Computed values

ZrTiSe2Te2, neutral Ti-on-Te antisite in a sheet, 36-atom cell by PBEsol (remark: doubtful) → work function 4.70 eV
CsMnAs [P4/nmm], Sb substituting for Mn (SbMn), site fraction 1/8 by LDA (remark: doubtful: it includes the strain energy of another functional's geometry) → substitution energy 1.22 eV
BaMnS2O8 [R-3] by HSE06 → calculated widest gap near the Fermi level 6.261 eV, calculated gap between filled and empty levels 6.261 eV, largest spin moment on one atom 4.499 μB
Ga2PSb [P1], neutral Ga vacancy defect (VGa) (site 5 of 6), 24 atoms/cell by r2SCAN → calculated widest gap near the Fermi level 0.392 eV, calculated gap between filled and empty levels 0.000 eV
MgCd3SSe3 [Cm], (010) surface, 4.2 Å film by HSEsol → ionization energy 6.70 eV
(0001)-oriented Nb3N2 surface [R-3c], 10.3 Å slab by HSE06 (remark: doubtful: it includes the strain energy of another functional's geometry) → surface energy 2.68 J/m²
CrPO5 [P4/n] by optPBE-vdW → electron effective mass 2.48 electron masses
TiTaRuAl5 [P4/mmm], neutral H interstitial, 32-atom cell, from the pure elements by mBEEF (remark: doubtful: it includes the strain energy of another functional's geometry) → formation energy 0.30 eV
Sc12TiAl3 [P4/mmm], Ta substituting for Sc (TaSc) (site 1 of 5), site fraction 1/24 by r2SCAN → density of states within about 0.4 eV of the Fermi level 1.245 states/eV per atom
W2BC2 [Imm2] by PET-MAD-S 1.6 (machine-learned potential) → shear modulus (Hill average) 135.3 GPa, Young's modulus (Hill average) 358.2 GPa, highest zone-centre vibration of the computed cell 874.7 cm⁻¹, Poisson's ratio (Hill average) 0.324, longitudinal speed of sound in a polycrystal 5.999 km/s, transverse speed of sound in a polycrystal 3.063 km/s
CaLa2Te3, slab model of the (10-10) surface, ≈12-Å-thick layer, film plane {211} in the underlying cubic frame, outermost La exchanged for Lu by MS1 → density of states within about 0.2 eV of the Fermi level 0.615 states/eV per atom
BiSb3S2Te4 [Pm], nanosheet, 1 layer thick by HSEsol (remark: doubtful) → ionization energy 5.43 eV
(10-11)-oriented La2PtAl6Si4 surface [R-3m], 10.8 Å slab by r2SCAN+SOC (remark: doubtful: it includes the strain energy of another functional's geometry) → surface energy 1.22 J/m²
La2Ru2SnSi [P4mm] by MACE-MPA-0 (machine-learned potential) → volume 23.3 Å³ per atom
FePd8Ni2 [C2/m] by r2SCAN+rVV10 → magnetic moment 0.72 μB per atom
(10-10)-oriented MgLaPd surface [P-62m], 6.6 Å slab by HSE06 → calculated band gap 0.00 eV
Hf5ZrSi3 [Amm2] by PBEsol → bulk modulus 145 GPa
Ca3Ag8 [Im-3m] by r2SCAN → lattice constant a 9.923 Å
orthorhombic Ti3Sn by r2SCAN+D3(BJ) → density of states within about 0.2 eV of the Fermi level 0.852 states/eV per atom
CoAgCu [C2/m], (100) surface, 11.9 Å film by HSEsol → work function 4.11 eV
TaPd2Cu [I4/mmm] by HSE06 → calculated band gap 0.00 eV
MgScPd6 [P4/mmm], neutral Mg on the Sc site (MgSc), 32-atom cell, chemical potentials of the pure elements by AM05 (remark: doubtful: it includes the strain energy of another functional's geometry) → formation energy 1.66 eV
MgBeSe2 [I-42d], (110) surface, 10.0 Å film by PBEsol → ionization energy 6.06 eV
(10-11)-oriented Mn2Te3 surface [P63/mcm], 4.0 Å slab by LDA → magnetic moment 1.26 μB per atom